PET-OMAD-S (machine-learned potential) gives β-Li₃AsO₄ (+1.2% uniaxial strain along [001]) a cell volume per atom of 10.6 A^3/atom.